Computed values

With r2SCAN, we obtain for AlPdO2 [R-3m] a formation energy of -2.23 eV per atom.
With r2SCAN, we obtain for Cu2YSr2TlO7 [P4/mmm] a formation energy of -2.10 eV per atom.
Calculations on Bi11SbF36 [C2] (spin-paired calculation) with r2SCAN0 yield a formation energy of -2.58 eV per atom.
Calculations on CuHoPbSe3 [Pnma] with r2SCAN yield a formation energy of -1.19 eV per atom.
With r2SCAN+rVV10, we obtain for In4Bi3S10 [P-1] a formation energy of -0.64 eV per atom.
Calculations on GaSc18Y8N27 [P3m1] with HSE06 yield a formation energy of -1.86 eV per atom.
Calculations on K2Ni12As7 [P-6] with r2SCAN yield a formation energy of -0.27 eV per atom.
Calculations on Cr7Mg16N24S [Pm] with HSE06 yield a formation energy of -0.59 eV per atom.
With r2SCAN, we obtain for BaSc2O4 [C2/c] a formation energy of -3.60 eV per atom.
With r2SCAN+rVV10, we obtain for Ag2SbTe3 [Immm] a formation energy of -0.07 eV per atom.
With r2SCAN, we obtain for TaNbSe [P4/nmm] a formation energy of -0.61 eV per atom.
Calculations on ZnNi3B2 [C2/m] with r2SCAN yield a formation energy of -0.29 eV per atom.